Crystal & Symmetry & System & Theory & Remark & Result \\
\hline
diamond cubic Si & Fd-3m & Pt on Si's site next to interstitial C, charge -1, spin 1/2, about Cs symmetry, nucleus: Si with 4 Si at 2.33 to 2.37 Å, 3.29 Å from the atom with the most spin, mean of 2 alike & r2SCAN on HSE06 geometries & - & net spin on the atom (in its Voronoi cell) 0.041 electrons \\
monoclinic hafnium oxide & - & As dopant on an O site, charge 0, spin 1/2, on the O site with 3 Hf at a mean 2.08 Å, about C1 symmetry, nucleus: O with 3 Hf at 2.07 to 2.21 Å, 2.59 Å from the atom with the most spin & r2SCAN on HSE06 geometries & this charge is never the stable one & net spin on the atom (in its Voronoi cell) 0.049 electrons \\
4H-silicon carbide & - & Cr dopant on a Si site, 4H polytype, charge +1, spin 1/2, on the hexagonal site of Si, about C1 symmetry, nucleus: Si with 4 C at 1.87 to 1.91 Å, 3.1 Å from the atom with the most spin, the lower in isotropic coupling's size of 2 such & PBEsol on HSE06 geometries & - & net spin on the atom (in its Voronoi cell) 0.005 electrons \\
α-quartz SiO2 & P3221 & N on O's site next to interstitial H, charge -1, spin 1/2, about C1 symmetry, nucleus: Si with 4 O at 1.66 to 1.70 Å, 2.29 Å from the atom with the most spin & hybrid DFT (HSE06) & this charge is never the stable one & net spin on the atom (in its Voronoi cell) 0.271 electrons; net s spin on the atom (in its PAW sphere) 0.063 electrons; net p spin on the atom (in its PAW sphere) 0.079 electrons; net d spin on the atom (in its PAW sphere) 0.029 electrons \\